Calculated properties

At the r²SCAN-L level, orthorhombic Rb₄ICl₇ (Amm2) (remark: doubtful) shows a hole effective mass (harmonic mean over directions) of 4.321 m0.

At the r²SCAN level, a neutral vacant hafnium site (next to 3 C) in trigonal Hf₈Al₂C₃N₃ (P3̄m1) (periodic cell with 48 atoms) shows a N(E) within ~0.4 eV of E_F of 0.279 states/eV per atom.

According to GGA-PBEsol, a nickel substitutional on iron in tetragonal Cu₃FeS₄ (I4̄2m) (1/4 substitution) has a length of lattice vector a of 5.146 angstrom, a lattice parameter c of 10.07 angstrom, an average distance from the dopant site to its 4 nearest neighbors of 2.141 angstrom and a lattice volume change on a per-atom basis of -0.471 %.

At the r²SCAN+SOC level, a tungsten substitutional on tantalum in trigonal TiTa₂Ru₆Al₃ (P3̄m1) (x_W = 12.5%) shows a N(E) within ~0.4 eV of E_F of 0.425 states/eV per atom.

According to GGA-PBEsol, a (100) film of RbIn₄I₅ (thickness ≈ 11 Å, indexed as {310} in the underlying cubic cell, Tl substituted for the outermost In) has an ionization potential of 4.6 eV.

According to GGA-PBEsol, the (101) surface of BeAg2I4 (I-42m) (5.6 Å film) has an ionization potential of 5.9 eV.

According to rVV10, a sheet of monoclinic ZrS₂I₂ (C2/m) (number of layers: 1) has a cleaving energy of 0.3 J/m².

According to HISS, the (110) surface plane of monoclinic Sc₄SbBi₃ (P2/c) (10.6 Å thick film) (remark: doubtful) has a conduction band minimum below the vacuum level of 4.1 eV.

At the HSE level, the (112̄0) surface plane of rhombohedral Mg₂LaZn₂Sn₂ (R3̄m) (7.0 Å thick film) shows a N(E) within ~0.2 eV of E_F of 0.302 states/eV per atom.

At the PET-MAD-S 1.6 (machine-learned potential) level, monoclinic In₅N₂AsSb₂ (Cm) shows an incompressibility of 67 GPa.

At the HSE level, Al substituting for Sn (6-fold site) in CuCo2Sn2 (Pmma) (12.5% Al) shows a N(E) within ~0.4 eV of E_F of 0.205 states/eV per atom, a degree of spin polarisation around E_F of 14.73 %, a net spin magnetic moment per cell of 9.65 μ_B and a maximum site-projected spin moment of 1.618 μ_B.

At the BEEF-vdW level, Zn substituting for Si in Fe2GaSi (P4/mmm) (1 in 8) (remark: doubtful) shows a net spin magnetic moment per cell of 3.528 μ_B.

According to LDA+U, MnAs2F12 (P-1) has a maximum site-projected spin moment of 4.630 μ_B.

According to r²SCAN+SOC, a neutral Ge-on-Al antisite in Ca3AuAl3Ge2 (P31m) (27-atom cell, from the pure elements) (remark: doubtful: it includes the strain energy of another functional's geometry) has an E_form of 0.7 eV.

At the DFT-LDA level, a neutral Ge vacancy in GeSiC2 (R3m) (28-atom cell, from the pure elements) (remark: doubtful: it includes the strain energy of another functional's geometry) shows an E_form of 4.7 eV.

At the SOGGA11 level, a neutral vacant phosphorus site (next to 4 In) in triclinic In₄AlP₂Sb₃ (P1) (30-site supercell, all Δμ = 0 relative to the elemental phases) (remark: doubtful: it includes the strain energy of another functional's geometry) shows an E_form of 1.1 eV.

At the GGA-PBEsol level, a neutral vacant hafnium site (13-fold site) in tetragonal Hf₅Bi₄ (I4/m) (periodic cell with 27 atoms) shows a N(E) within ~0.4 eV of E_F of 0.910 states/eV per atom.

According to r²SCAN+D3(BJ), monoclinic Mo₂SiGe₃ (Cm) (remark: doubtful: it includes the strain energy of another functional's geometry) has a formation energy from the elements of -0.2 eV per atom.

At the MACE-MPA-0 (machine-learned potential) level, Cr substituting for Fe in FePd5Au2 (I4/mmm) (1 in 4) shows a substitution energy of -0.1 eV.

According to r²SCAN+SOC, a lead substitutional on indium (6-fold site) in trigonal Pd₂In₃ (P3̄m1) (x_Pb = 11.1%) has a N(E) within ~0.4 eV of E_F of 0.282 states/eV per atom.

At the DFT-LDA level, the (101) surface plane of ThCr2Si2-type LaCo₂P₂ (I4/mmm) (7.1 Å thick film) shows a N(E) within ~0.2 eV of E_F of 0.613 states/eV per atom and a maximum site-projected spin moment of 0.000 μ_B.

According to MACE-MPA-0 (machine-learned potential), the (11-20) surface of NaO (P63/mmc) (7.4 Å film) has an E_surf of 0.6 J/m².

At the r²SCAN level, Sn substituting for Ga in CuGaW2O8 (C2/c) (1 in 4) shows a substitution energy of 2.0 eV.

At the r²SCAN level, a neutral copper antisite on the molybdenum site in trigonal MoCu₂Al₆ (P3̄m1) (36-site supercell, all Δμ = 0 relative to the elemental phases) shows an E_form of -0.6 eV.